Simulation summary

Compound	Case	Theory	Remark	Specific surface energy [J m-2]
marcasite-type osmium diphosphide(010)	slab thickness = 14.7 Å	GGA-PBE	doubtful: it includes the strain energy of another functional's geometry	1.85